At the PBE+D3(BJ) level, MoW2NbSe8 in P-6m2, #187 ((0001) plane strained biaxially by -1.5%) shows a lattice constant a of 3.264 Å, a lattice constant c of 25.54 Å, a density of 8.372 g/cm³, a mean distance to the nearest neighbour of 2.539 Å, a shortest distance from Se to its first shell of neighbours of 2.525 Å and a longest distance from Se to its first shell of neighbours of 2.566 Å. According to r2SCAN, Ti2PbSrO6 in P4/mmm, #123 has a lattice constant a of 3.920 Å, a lattice constant c of 7.847 Å, a density of 6.701 g/cm³ and a mean distance to the nearest neighbour of 2.118 Å. According to PBEsol, Ni2PtFe in Pmma, #51 has a lattice constant a of 5.235 Å, a lattice constant b of 3.544 Å, a lattice constant c of 5.158 Å, a density of 12.78 g/cm³, a mean distance to the nearest neighbour of 2.465 Å and a shortest distance from Fe to its first shell of neighbours of 2.391 Å. At the rev-vdW-DF2 level, CrBiS2Br2 in Pmm2, #25 (under uniaxial strain of +3.6% in the [010] direction) shows a lattice constant a of 3.737 Å, a lattice constant b of 5.360 Å, a lattice constant c of 8.028 Å, a density of 5.008 g/cm³, a mean distance to the nearest neighbour of 2.615 Å and a shortest distance from Br to its first shell of neighbours of 2.532 Å. At the PBEsol level, SnGe2Te3 in I4/mmm, #139 (at 1.5 gigapascals) shows a lattice constant a of 4.235 Å, a lattice constant c of 17.90 Å, a density of 6.688 g/cm³, a mean distance to the nearest neighbour of 2.917 Å, a shortest distance from Te to its first shell of neighbours of 2.878 Å and a longest distance from Te to its first shell of neighbours of 3.071 Å. At the PBE level, GeSi2N4 in P21/m shows a lattice constant a of 7.813 Å, a lattice constant b of 2.994 Å, a lattice constant c of 7.850 Å, a density of 3.846 g/cm³, a mean distance to the nearest neighbour of 1.763 Å and a β of the conventional cell of 119.7 °. According to PBEsol, Ni6PtFe in Fm-3m, #225 (under uniaxial strain of -3% in the [111] direction) has a lattice constant a of 7.068 Å, a density of 11.36 g/cm³, a mean distance to the nearest neighbour of 2.467 Å, a shortest distance from Ni to its first shell of neighbours of 2.467 Å, a longest distance from Ni to its first shell of neighbours of 2.530 Å and a mean transverse strain of 0.811 %. According to PBE, AlB5P6 in Cm, #8 (under uniaxial strain of -1.6% in the [100] direction) has a lattice constant a of 5.685 Å, a lattice constant b of 10.05 Å, a lattice constant c of 5.761 Å, a density of 2.846 g/cm³, a mean distance to the nearest neighbour of 1.994 Å and a shortest distance from P to its first shell of neighbours of 1.944 Å.